1. Pt6GeSi2 [Fmmm], ε_biax = +1.6% in the (001) plane: DFT (LDA) electronic density of states near the Fermi level (within about 0.2 eV) 0.266 states/eV per atom